At the MACE-MPA-0+D3(BJ) (machine-learned potential) level, Lu3CuO6 (P-1, no. 2) shows a formation energy of -3.10 eV per atom.
At the r²SCAN level, KCaBrI2 (P21/m) shows a formation energy of -2.04 eV per atom.
At the r²SCAN level, Sr2ZrTiO6 (I4/m) shows a formation energy of -3.56 eV per atom.
According to DFT-LDA, NbMoN2 (P-31m) (remark: doubtful: it includes the strain energy of another functional's geometry) has a formation energy of -1.36 eV per atom.
At the PET-OMat-S (machine-learned potential) level, Mo12CoIr3 (Fm-3, no. 202) shows a formation energy of -0.07 eV per atom.
At the PET-OMat-S (machine-learned potential) level, RhNiZn2 (Fm-3m, no. 225) shows a formation energy of -0.33 eV per atom.
At the r²SCAN level, a freestanding sheet of FePd2O6 (P-31m, no. 162) (thickness 1 layer) (remark: doubtful: it includes the strain energy of another functional's geometry) shows a formation energy of -0.64 eV per atom.
According to OFR2, AgCl (silver chloride) (P4_2/mnm, no. 136) (remark: doubtful: it includes the strain energy of another functional's geometry) has a formation energy of -0.46 eV per atom. In experiments on AgCl (cubic, Fm-3m), the formation enthalpy is -127 kJ/mol (298 K).
At the GGA-PBEsol level, ordered In0.1Ga0.3Al0.6As0.6Sb0.4 (C2, no. 5) shows a formation energy of -0.23 eV per atom.
According to PET-OMat-S (machine-learned potential), a freestanding sheet of MnGeCl4 (C2/m, no. 12) (thickness 1 layer) (remark: doubtful: it includes the strain energy of another functional's geometry) has a formation energy of -1.12 eV per atom.
According to GGA-PBEsol, Cu3InSe4 (I-42m, no. 121) has a formation energy of -0.27 eV per atom.
According to r²SCAN, Nb3Ga2C (P4_132, no. 213) has a formation energy of -0.54 eV per atom.
At the r²SCAN level, B82-Zr2Al (P6_3/mmc, no. 194) shows a formation energy of -0.40 eV per atom.
At the DFT-LDA level, In2Ga4Te3S3 (Cm, no. 8) shows a formation energy of -0.47 eV per atom.
At the r²SCAN level, Ga6PAs5 (C2, no. 5) shows a formation energy of -0.47 eV per atom.
According to HSE, Sc3PdGa5 (P-62m, no. 189) has a formation energy of -0.84 eV per atom.